First-principles data

hydroxylated wurtzite ZnO(0001), with 5.6 bridging OH per nm², surface O atom (bonded to 3 Zn, and to Zn of the adsorbate; level with the adsorbate-free surface's top heavy atom) beside the adsorbed product of the step O-ZnEt* + N2O → O-Zn(OEt)* + N2 (earlier: ZnEt2 binds at O-H and loses Et as C2H6), coverage 0.92 per nm² by r²SCAN ΔSCF on r²SCAN+rVV10 geometries (remark: its lab check passed, but had no case like this; the slab has an unscreened polarization field; the product may have lower forms) → final-state (screening) part of the O 1s shift (relative to the substrate's own line) -0.10 eV